Simulation summary

| formula | space group | case | functional | result | lab value |
|---|---|---|---|---|---|
| Ca$_5$Al$_2$Si$_3$O$_{14}$ | C2/c, monoclinic | - | r²SCAN | ρ 3.74 g/cm^3; E$_{compound}$ − E$_{competing}$ phases 57 meV atom⁻¹; crystal binding energy relative to isolated atoms 6.24 eV per atom | - |
| Ni$_2$Zn$_3$Ge | Fd$\bar{3}$m, cubic | - | r²SCAN | ρ 8.25 g/cm^3; E$_{compound}$ − E$_{competing}$ phases 11 meV atom⁻¹; crystal binding energy relative to isolated atoms 3.13 eV per atom; DOS(E$_F$) 0.32 per eV per atom | density 7.96 g/cm³ (Ni2SiZn3 type, X-ray density, X-ray diffraction) |
| LiPt$_7$ | Fm$\bar{3}$m, cubic | - | r²SCAN | ρ 19.24 g/cm^3; E$_{compound}$ − E$_{competing}$ phases -36 meV atom⁻¹; crystal binding energy relative to isolated atoms 5.42 eV per atom; DOS(E$_F$) 1.10 per eV per atom | - |
| Ba$_6$VO$_8$ | Fm$\bar{3}$m, cubic | - | r²SCAN | ρ 5.54 g/cm^3; E$_{compound}$ − E$_{competing}$ phases 167 meV atom⁻¹; crystal binding energy relative to isolated atoms 5.35 eV per atom | - |
| normal spinel Zn$_2$SnO$_4$ | - | - | r²SCAN | ρ 6.46 g/cm^3; E$_{compound}$ − E$_{competing}$ phases 116 meV atom⁻¹; crystal binding energy relative to isolated atoms 4.13 eV per atom | density 6.393 g/cm³ (spinel, X-ray density) |
| Ba$_2$Cu$_2$Cd$_2$S$_5$ | C2/m, monoclinic | - | r²SCAN | ρ 5.27 g/cm^3; E$_{compound}$ − E$_{competing}$ phases 78 meV atom⁻¹; crystal binding energy relative to isolated atoms 3.79 eV per atom | - |
| NbIn15As16 | I-43m | - | r²SCAN+rVV10 | ρ 5.58 g/cm^3; E$_{compound}$ − E$_{competing}$ phases 71 meV atom⁻¹; crystal binding energy relative to isolated atoms 3.30 eV per atom | - |
| Bi$_{16}$Mg$_7$PdO$_{48}$ | Fmmm, orthorhombic | - | r²SCANh | ρ 7.98 g/cm^3; E$_{compound}$ − E$_{competing}$ phases 42 meV atom⁻¹ | - |
| Sc$_5$Se$_4$S | I4/m, tetragonal | - | r²SCAN | ρ 4.78 g/cm^3; E$_{compound}$ − E$_{competing}$ phases 36 meV atom⁻¹; crystal binding energy relative to isolated atoms 5.19 eV per atom; DOS(E$_F$) 0.38 per eV per atom | - |
| Pt$_8$H | F$\bar{4}$3m, cubic | non-spin-polarized | r²SCAN | ρ 20.50 g/cm^3; crystal binding energy relative to isolated atoms 5.24 eV per atom; DOS(E$_F$) 1.504 per eV per atom | - |
| Cs$_8$Cd$_7$In$_8$MoF$_{48}$ | Cm, monoclinic | - | r²SCAN | ρ 4.82 g/cm^3; E$_{compound}$ − E$_{competing}$ phases 22 meV atom⁻¹; crystal binding energy relative to isolated atoms 3.88 eV per atom; DOS(E$_F$) 0.05 per eV per atom | - |
| Al7Si16AsO48 | P1 | - | r²SCAN+rVV10 | ρ 2.89 g/cm^3; E$_{compound}$ − E$_{competing}$ phases 86 meV atom⁻¹; crystal binding energy relative to isolated atoms 6.22 eV per atom | - |
| skutterudite RhP$_3$ | - | non-spin-polarized | r²SCAN | ρ 5.03 g/cm^3; crystal binding energy relative to isolated atoms 4.57 eV per atom; DOS(E$_F$) 0.052 per eV per atom | RhP3 (Im-3): density 5.087 g/cm³ (x-ray) |
| La$_2$O$_2$(O$_2$) | C2/m, monoclinic | - | r²SCAN+rVV10 | ρ 6.16 g/cm^3; E$_{compound}$ − E$_{competing}$ phases -70 meV atom⁻¹; crystal binding energy relative to isolated atoms 6.51 eV per atom | - |
| Ga2TeS2 | Cc | - | r²SCAN | ρ 4.39 g/cm^3; E$_{compound}$ − E$_{competing}$ phases 76 meV atom⁻¹; crystal binding energy relative to isolated atoms 3.38 eV per atom | - |
| CrW17Se36 | P-6m2 | - | HSE06+D3 | ρ 9.68 g/cm^3; E$_{compound}$ − E$_{competing}$ phases 31 meV atom⁻¹ | - |